When Na3PO4 (P-421c) is measured, the cohesive energy is 3550.7 kJ/mol (enthalpy of atomisation at 298 K). According to r2SCAN, α-Na3PO4 has an E_above_hull of 0.0 meV per atom, a crystal binding energy relative to isolated atoms of 4.62 eV/atom and a mass per unit volume of 2.79 g/cm3. According to r2SCAN, Ti8CuAg3 (P4/mmm, #123) has an elastic constant C11 of 212 GPa, an elastic constant C12 of 48.2 GPa, an elastic constant C13 of 110 GPa, an elastic constant C33 of 155 GPa, an elastic constant C44 of 82.9 GPa and an elastic constant C66 of 33.5 GPa. At the r2SCAN+rVV10 level, SrSn2Te3 (Immm, #71) shows a formation enthalpy of -0.83 eV/atom. According to r2SCAN, BaIrSi2 (C2221, #20) has a N(EF) including spin-orbit coupling of 0.38 per eV per atom. At the r2SCAN level, CsV2SbO8 (P-3, #147) shows an E_above_hull of 6 meV per atom, a crystal binding energy relative to isolated atoms of 5.21 eV/atom, a mass per unit volume of 3.85 g/cm3 and a ΔHf (incl. SOC) of -2.261 eV/atom. At the r2SCAN level, Mg2Co3Zn (R-3m, #166) shows an ε2 at 3 eV excluding the intraband (Drude) term of 10 and an ε2 at 5 eV excluding the intraband (Drude) term of 6.3. According to r2SCAN, Mg4ZrPt15 (P4/mmm, #123) has a formation enthalpy of -0.73 eV/atom. At the r2SCAN level, Ba2Pt3Zn6 (P-62m) shows a nearest-neighbour Zn–Zn distance of 2.53 Å, a NN Pt–Zn separation of 2.57 Å and a NN Ba–Pt separation of 3.30 Å. According to r2SCAN+rVV10, SmTe2 (P4/nmm, #129) has a samarium 5d density of states at the Fermi energy per eV per samarium atom of 0.12, a tellurium 5s density of states at the Fermi energy per eV per tellurium atom of 0.011 and a tellurium 5p density of states at the Fermi energy per eV per tellurium atom of 0.18. According to r2SCAN+rVV10, Li2UTe3 (C2/m, #12) has a density of states at the Fermi energy of 0.17 per eV per atom. According to r2SCAN, Dy2Ni2In (Cmmm, #65) has an ε2 at 3 eV excluding the intraband (Drude) term of 12 and an ε2 at 5 eV excluding the intraband (Drude) term of 7.1. At the r2SCAN level, NiRh4Zn2Sn (P4/mmm, #123) shows a mean Bader atomic volume of nickel of 10.8 Å^3, a mean Bader atomic volume of rhodium of 16.3 Å^3, a mean Bader atomic volume of zinc of 10.6 Å^3 and a mean Bader atomic volume of tin of 14.1 Å^3. At the r2SCAN+U level, CaInCr2O8 (I-4m2, #119) shows an average Ca Bader charge of 1.63 e, an average In Bader charge of 2.04 e, an average Cr Bader charge of 2.16 e and an average O Bader charge of -1.00 e. According to r2SCAN, Co6AuP4 (P-6m2, #187) has a product of resistivity and electron mean free path along the least favourable axis of 38.8 ×10⁻¹⁶ Ω m². According to r2SCAN, YZrGe4 (Amm2, #38) has a reflectivity (450 nm) of 52 %, a reflectivity (550 nm) of 52 %, a reflectivity (633 nm) of 55 % and a reflectivity (650 nm) of 56 %. According to r2SCAN+rVV10, RbKHg2As2 (P-3m1, #164) has a magnitude of CQ(K) of 0.546 MHz, a highest NQR transition frequency for K of 0.273 MHz, an electric field gradient (EFG) Vzz at arsenic nuclei of -21.5 ×10²¹ V/m², a quadrupole asymmetry parameter for arsenic of 0.00, a magnitude of CQ(As) of 162 MHz and a highest NQR transition frequency for As of 80.8 MHz. According to r2SCAN, Ta6NbMo2 (C2/m, #12) has a product of resistivity and electron mean free path along the least favourable axis of 12.7 ×10⁻¹⁶ Ω m². According to r2SCAN, CuTa2O6 (P-1) has a magnetization M of 0.00 μB/atom. According to r2SCAN, SrLa2TeO7 (P21/c, #14) has a lanthanum 5d occupation number per atom of 1.1, a centroid of the occupied La 5d PDOS (E_VBM = 0) of -2.11 eV, a lanthanum 4f occupation number per atom of 0.2, a centroid of the occupied La 4f PDOS (E_VBM = 0) of -1.19 eV, a tellurium 5s occupation number per atom of 0.7 and a centroid of the occupied Te 5s PDOS (E_VBM = 0) of -8.71 eV. According to r2SCAN, Ti2TaAuC (P4/mmm, #123) has a perceptual lightness L* of 78, an a* coordinate in CIELAB color space of -1, a b* value of -1 and a C* (CIELAB color) of 2. At the r2SCAN level, Hf4RhAg (P4/mmm) shows a K0 of 136 GPa. According to r2SCAN+rVV10, La3BiSe6 (Cmc21, #36) has an electric field gradient (EFG) Vzz at bismuth nuclei of 7.11 ×10²¹ V/m², a quadrupole asymmetry parameter for bismuth of 0.58, a magnitude of CQ(Bi) of 72.5 MHz and a highest NQR transition frequency for Bi of 11.7 MHz. At the r2SCAN level, Sr2AuN (R-3m, #166) shows a density of states effective mass for electrons of 0.69 m_e, a conduction band effective density of states Nc at 300 K of 1.4e+19 per cm³, a CB1–CB2 separation of 1.41 eV, a hole effective mass of 10 m_e, a hole DOS effective mass of 24 m_e and a Nv at 300 K of 3e+21 per cm³. At the r2SCAN level, SrLaIr2Ga2 (P-3m1, #164) shows a lanthanum 5d occupation number per atom of 2.1, a mean energy of the filled lanthanum 5d states measured from the Fermi level of -2.72 eV, a lanthanum 4f occupation number per atom of 0.2, a mean energy of the filled lanthanum 4f states measured from the Fermi level of -1.88 eV, an iridium 5d occupation number per atom of 8.2 and a mean energy of the filled iridium 5d states measured from the Fermi level of -2.33 eV.